According to r²SCAN+rVV10 shifted to the HSE06 gap, CsPaI6 (space group R-3m, no. 166) has a real part of the refractive index at 589 nm with the electric field perpendicular to c of 2.26 and a refractive index along the c axis at 589 nm of 2.27. According to r²SCAN, MnRu3 (space group Pmmn) has a minimum manganese–ruthenium bond distance d_min of 2.63 Å and a first-neighbor distance r(Ru–Ru) of 2.63 Å. According to r²SCAN, Zr4CoC2 (space group Cmcm, no. 63) has a compression modulus of 160 GPa. According to r²SCAN, MgCoSi (space group Pnma, no. 62) has an electric field gradient (EFG) V_zz at magnesium nuclei of -1.15 ×10²¹ V/m², an EFG asymmetry (Mg) of 0.33, a magnitude of the Mg quadrupole coupling constant of 5.54 MHz, a Mg NQR frequency ν_NQR (highest line) of 1.63 MHz, an electric field gradient (EFG) V_zz at cobalt nuclei of -2.05 ×10²¹ V/m² and an EFG asymmetry (Co) of 0.86. According to r²SCAN, Mg2Pd3Ag2 (space group R-3m, no. 166) has an unscreened Drude ħω_p of 5.66 eV, a lowest of the three principal unscreened plasma energies of 5.52 eV, a ħω of the lowest plasmon of 6.80 eV, a −ε_1/ε_2 at 633 nm of 0.76, a solar absorptance of an opaque sample of 31 % and a luminous transmittance of a 10 nm thick film of 37 %. At the r²SCAN+rVV10 level, K3Tl3SrI8 (space group R-3m, no. 166) shows a mean Bader charge on potassium atoms of 0.83 e, a mean Bader charge on thallium atoms of 0.60 e, a mean Bader charge on strontium atoms of 1.54 e and a mean Bader charge on iodine atoms of -0.73 e. According to r²SCAN+rVV10 shifted to the HSE06 gap, Rb3CuMg2Cl9 (space group C2/m, no. 12) has a long-wavelength index of refraction of 1.74, an optical dielectric constant of 3.02, a real part of the complex refractive index at 589 nm of 1.80, an optical birefringence (λ → ∞) of 0.052, a birefringence Δn at 589 nm of 0.078 and a direct absorption onset at α = 1 μm⁻¹ of 2.71 eV. At the r²SCAN level, YAu2Sn2 (space group P21/m, no. 11) shows an intensity reflection coefficient at 450 nm of 59 %, an intensity reflection coefficient at 550 nm of 61 %, an intensity reflection coefficient at 633 nm of 60 % and an intensity reflection coefficient at 650 nm of 60 %. According to r²SCAN, K2Th(AsO4)2 (space group P21/c, no. 14) has a mean Bader charge on potassium atoms of 0.88 e, a mean Bader charge on thorium atoms of 2.89 e, a mean Bader charge on arsenic atoms of 2.80 e and a mean Bader charge on oxygen atoms of -1.28 e. At the r²SCAN level, SrSnV2O8 (space group P-3m1, no. 164) shows an energy offset between the first and second valence bands of 0.10 eV. According to r²SCAN, VMn2Al3 (space group P4mm, no. 99) has a V local moment of 1.87 Bohr magnetons. According to HSE, CrTiTaO6 (space group P42nm, no. 102) has a calculated E_gap of 3.57 eV. According to r²SCAN+rVV10, K4La6OsI14 (space group P4/mnc) has a centre of gravity of the occupied Os 5d states with respect to the Fermi energy of -2.41 eV, an electron occupation of the 5p subshell per iodine atom of 5.4 and a centre of gravity of the occupied I 5p states with respect to the Fermi energy of -4.21 eV. According to r²SCAN+rVV10, C30H26F8S2 (space group P-1, no. 2) has an energy offset between the first and second valence bands of 0.62 eV. At the r²SCAN+rVV10 level, Sr2PdCuSb2 (space group P-6m2, no. 187) shows an intensity reflection coefficient at 450 nm of 41 %, an intensity reflection coefficient at 550 nm of 41 %, an intensity reflection coefficient at 633 nm of 39 % and an intensity reflection coefficient at 650 nm of 37 %. At the r²SCAN+rVV10 level, C26H40O2 (space group P-1, no. 2) shows a C44 of 6.7 GPa, a C55 of 10.4 GPa, a C66 of 10.3 GPa, a C14 of -7.2 GPa, a C15 of -14.3 GPa and a C16 of 14.7 GPa.